{"compound": "2H-CuGaO2", "space_group": "P63/mmc", "method": "PBEsol+D4", "lowest optical phonon at the zone centre (negative if imaginary) [cm⁻¹]": 50.46, "mean electronic relative permittivity": 6.072, "long-wavelength refractive index (mean over directions)": 2.464}